IrPdGe2 (P21/m) by r²SCAN -> average Ir Bader charge -0.71 e, average Pd Bader charge -0.30 e, average Ge Bader charge 0.50 e
Ba4GaON3 (Pbca) by r²SCAN -> average Ba Bader charge 1.38 e, average Ga Bader charge 1.19 e, average O Bader charge -1.48 e, average N Bader charge -1.74 e
Ba3CoSn2O9 (P-3m1) by r²SCAN+U -> average Ba Bader charge 1.59 e, average Co Bader charge 1.88 e, average Sn Bader charge 2.55 e, average O Bader charge -1.31 e
MoTa<sub>6</sub>V (I4/mmm) by r²SCAN -> average Ta Bader charge 0.06 e, average V Bader charge 0.43 e, average Mo Bader charge -0.80 e
AsLaRh<sub>2</sub> (Cmcm) by r²SCAN -> average La Bader charge 1.56 e, average Rh Bader charge -0.63 e, average As Bader charge -0.29 e
La<sub>2</sub>Pt<sub>3</sub>RhSb<sub>4</sub> (P-4m2) by r²SCAN -> average La Bader charge 1.64 e, average Rh Bader charge -0.73 e, average Pt Bader charge -1.18 e, average Sb Bader charge 0.25 e
Hg2(H2S)(SH) (P1) by r²SCAN+rVV10 -> average Hg Bader charge 0.20 e, average H Bader charge 0.02 e, average S Bader charge -0.24 e
Sr2CuAuP2 (P-6m2) by r²SCAN -> average Sr Bader charge 1.45 e, average Cu Bader charge -0.06 e, average Au Bader charge -0.65 e, average P Bader charge -1.09 e
NZnZr<sub>6</sub> (P-1) by r²SCAN -> average Zr Bader charge 0.58 e, average Zn Bader charge -1.51 e, average N Bader charge -1.95 e
AlBiC<sub>2</sub>Sc<sub>4</sub> (P-6m2) by r²SCAN -> average Sc Bader charge 1.63 e, average Al Bader charge -1.16 e, average C Bader charge -2.24 e, average Bi Bader charge -0.90 e
AgBPd<sub>4</sub> (Immm) by r²SCAN -> average Pd Bader charge -0.10 e, average Ag Bader charge 0.10 e, average B Bader charge 0.29 e
AsHRb<sub>2</sub>Zn (P2<sub>1</sub>/m) by r²SCAN+rVV10 -> average Rb Bader charge 0.75 e, average Zn Bader charge 0.37 e, average As Bader charge -1.30 e, average H Bader charge -0.57 e
Fe2Rh6Pd (C2/m) by r²SCAN -> average Fe Bader charge 0.75 e, average Rh Bader charge -0.20 e, average Pd Bader charge -0.27 e
slawsonite (strontium aluminosilicate) by r²SCAN -> average Sr Bader charge 1.72 e, average Al Bader charge 2.58 e, average Si Bader charge 3.33 e, average O Bader charge -1.69 e
B<sub>3</sub>Co<sub>10</sub>Sn (Fm-3m) by r²SCAN -> average Co Bader charge 0.09 e, average Sn Bader charge 0.62 e, average B Bader charge -0.49 e
TiWCr4 (F-43m) by r²SCAN -> average Ti Bader charge 1.39 e, average W Bader charge -0.47 e, average Cr Bader charge -0.23 e
CuFeRh<sub>2</sub> (Fm-3m) by r²SCAN -> average Fe Bader charge 0.73 e, average Rh Bader charge -0.45 e, average Cu Bader charge 0.16 e
WMo2Te6 (P3m1) by r²SCAN+rVV10 -> average W Bader charge 0.73 e, average Mo Bader charge 0.68 e, average Te Bader charge -0.35 e
Ba<sub>4</sub>OSb<sub>2</sub> (I4mm) by r²SCAN+rVV10 -> average Ba Bader charge 1.32 e, average Sb Bader charge -1.91 e, average O Bader charge -1.47 e
C<sub>2</sub>H<sub>5</sub>N<sub>3</sub>NaO<sub>4</sub>PS (P-1) by r²SCAN+rVV10 -> average Na Bader charge 0.91 e, average C Bader charge 2.01 e, average P Bader charge 3.31 e, average O Bader charge -1.34 e, average N Bader charge -1.54 e, average H Bader charge 0.57 e
Bi<sub>2</sub>Li<sub>8</sub>O<sub>10</sub>Pd (C2/m) by r²SCAN -> average Li Bader charge 0.90 e, average Bi Bader charge 2.55 e, average Pd Bader charge 0.76 e, average O Bader charge -1.31 e
YPd7Bi2 (I4/mmm) by r²SCAN -> average Y Bader charge 1.74 e, average Pd Bader charge -0.40 e, average Bi Bader charge 0.52 e
AlRu<sub>4</sub>Sc<sub>3</sub> (Pmmm) by r²SCAN -> average Sc Bader charge 1.48 e, average Ru Bader charge -1.53 e, average Al Bader charge 1.66 e
Al<sub>12</sub>Y<sub>17</sub> (I-43m) by r²SCAN -> average Y Bader charge 1.02 e, average Al Bader charge -1.38 e